Computed values

formula; space group; functional; largest spin moment within a sphere [μB]
Rh-Mn-Ga compound Rh2MnGa; P4/mmm; r²SCAN; 3.90